Calculated properties

| compound | space group | functional | remark | e21 component of the piezoelectric stress tensor [C/m²] | e22 component of the piezoelectric stress tensor [C/m²] | e23 component of the piezoelectric stress tensor [C/m²] | e24 component of the piezoelectric stress tensor [C/m²] | e25 component of the piezoelectric stress tensor [C/m²] | e26 component of the piezoelectric stress tensor [C/m²] |
|---|---|---|---|---|---|---|---|---|---|
| Ca4MgAl2Si3O14 | P1 | DFT-r2SCAN | signs depend on the cell's orientation | 0.18 | -0.09 | 0.01 | -0.07 | 0.08 | 0.22 |